Crystal & Symmetry & System & Theory & Density of states within about 0.4 eV of the Fermi level [states/eV per atom] \\
\hline
Cu4Zn3 & I4/mmm & - & WC & 0.265 \\
dihafnium sulfide & P6₃/mmc, #194 & In_{Hf} center, 1 out of 16 & DFT (PBEsol) & 0.413 \\